First-principles data

At the DFT (LDA) level, Sn₂Ge₃ (C2/m, no. 12) shows a DOS near EF (about ±0.4 eV) of 0.109 states/eV per atom.
According to HISS, Mg₆In₂N (Fm3̄m, no. 225) has a DOS near EF (about ±0.4 eV) of 0.350 states/eV per atom.
At the DFT-r2SCAN level, a neutral Ni vacancy (5-fold site) in HfNi2Si2 (P4/nmm) (40-atom cell) shows a DOS near EF (about ±0.4 eV) of 0.455 states/eV per atom.
At the r²SCAN+D3(BJ) level, a neutral Ti vacancy defect (site 1 of 2) in Ti₃ZnO (Cmcm, no. 63) (30-atom host supercell) shows a DOS near EF (about ±0.4 eV) of 0.665 states/eV per atom.
According to DFT-HSE06, W on the Nb site in NbRh (P4/mmm, no. 123) (W doping level: 6.25%) has a DOS near EF (about ±0.4 eV) of 0.623 states/eV per atom.
According to DFT-PBEsol, a neutral Au vacancy (site 2 of 3) in Au5Ag6Sn (Immm) (36-atom cell) has a DOS near EF (about ±0.4 eV) of 0.287 states/eV per atom.
According to DFT-PBEsol, Ti on the In site in Nb₃In (Pm3̄n, no. 223) (1 in every 8 substituted) has a DOS near EF (about ±0.4 eV) of 1.204 states/eV per atom.
At the DFT-HSE06 level, Pd₈InSn₂ (Immm, no. 71) shows a DOS near EF (about ±0.4 eV) of 0.251 states/eV per atom.
According to DFT-HSE06, YFe₄P₁₂ (Im3̄, no. 204) has a DOS near EF (about ±0.4 eV) of 0.173 states/eV per atom, a shear modulus (VRH average) of 127.0 GPa, a Young's modulus (Voigt–Reuss–Hill average) of 305.5 GPa, an elastic tensor component C11 of 350.8 GPa, an elastic tensor component C12 of 81.75 GPa and an elastic tensor component C44 of 122.2 GPa.
According to DFT-HSE06, As on the Se site (next to 1 Mo and 2 Ti) in a sheet of TiMoSe₄ (As doping level: 4.17%) has a DOS near EF (about ±0.4 eV) of 0.187 states/eV per atom.
According to rev-vdW-DF2, VW₄Si₁₀ (Fmmm, no. 69) has a DOS near EF (about ±0.4 eV) of 0.226 states/eV per atom.
At the TM level, a neutral Pt vacancy in PtSbS (P213) (24-atom cell) shows a DOS near EF (about ±0.4 eV) of 0.340 states/eV per atom.
At the DFT-HSE06 level, neutral interstitial N in SrCoSi (P4/nmm, no. 129) (24-atom host supercell) shows a DOS near EF (about ±0.4 eV) of 0.366 states/eV per atom.
At the DFT-HSE06 level, P substituting for Se in Y2TeSe (R3m) (1 in 7) shows a DOS near EF (about ±0.4 eV) of 0.224 states/eV per atom.
At the DFT-r2SCAN level, NiIn6Bi2 (P31m) shows a DOS near EF (about ±0.4 eV) of 0.450 states/eV per atom.
At the vdW-DF-cx level, P on the Se site in Cu₃SbSe₄ (P4̄3m, no. 215) (1 in every 16 substituted) shows a DOS near EF (about ±0.4 eV) of 0.453 states/eV per atom.
At the r²SCAN+SOC level, LaIr2B2N (I4/mmm) shows a DOS near EF (about ±0.4 eV) of 0.185 states/eV per atom.
At the DFT-PBEsol level, Au on the Zn site (10-fold site) in ZrCu₂Zn₁₀ (P1̄, no. 2) (1 in every 20 substituted) shows a DOS near EF (about ±0.4 eV) of 0.314 states/eV per atom.
According to DFT-r2SCAN, a neutral N vacancy defect (site 2 of 2) in Ti₃CN₂ (P4/nmm, no. 129) (48-atom host supercell) has a DOS near EF (about ±0.4 eV) of 0.327 states/eV per atom.
According to DFT-PBEsol, Ni3Ga7 (Im-3m) has a DOS near EF (about ±0.4 eV) of 0.261 states/eV per atom.
At the DFT-HSE06 level, Li on the Ga site (site 2 of 3) in Sr₂Au₃Ga₄Sb (C222, no. 21) (1 in every 12 substituted) shows a DOS near EF (about ±0.4 eV) of 0.349 states/eV per atom.
According to DFT (LDA), W4Te3S5 (Pm) has a DOS near EF (about ±0.4 eV) of 0.271 states/eV per atom.
According to DFT (LDA), Ag₂V₃S₆Se (P31m, no. 157) has a DOS near EF (about ±0.4 eV) of 0.485 states/eV per atom.
According to DFT (LDA), ScNi6P4 (P-6m2) has a DOS near EF (about ±0.4 eV) of 0.541 states/eV per atom.
According to vdW-DF2, Co₂Zr₃Si₄ (C2/m, no. 12) has a DOS near EF (about ±0.4 eV) of 0.655 states/eV per atom.
At the HSE06+D3(BJ) level, Cl on the Se site (next to 2 Ta and 1 W) in TaWS₃Se (P1, no. 1) (1 in every 4 substituted) shows a DOS near EF (about ±0.4 eV) of 0.259 states/eV per atom.
According to AM05, a neutral Nb vacancy defect in NbVB (I4/mmm, no. 139) (30-atom host supercell) has a DOS near EF (about ±0.4 eV) of 0.524 states/eV per atom.
According to DFT-PBEsol, Ag on the Pd site (next to 4 Au and 8 Pd) in Pd₅Au₂Cu (I4/mmm, no. 139) (1 in every 20 substituted) has a DOS near EF (about ±0.4 eV) of 1.031 states/eV per atom.
According to BEEF-vdW, ScZnVO₄ (Imma, no. 74) has a DOS near EF (about ±0.4 eV) of 0.328 states/eV per atom, a spin polarization near EF of 99.11 % and a largest local magnetic moment (spin contribution) of 1.775 μB.
At the r²SCAN+SOC level, L11 PtCu (R-3m) shows a DOS near EF (about ±0.4 eV) of 0.479 states/eV per atom.
At the r²SCAN+rVV10 level, Rb on the Ba site in BaAg₂BiAs (P4/nmm, no. 129) (1 in every 8 substituted) shows a DOS near EF (about ±0.4 eV) of 0.275 states/eV per atom.
According to DFT-HSE06, Cu on the Zn site in Ag₄Zn (C2/m, no. 12) (1 in every 7 substituted) has a DOS near EF (about ±0.4 eV) of 0.234 states/eV per atom.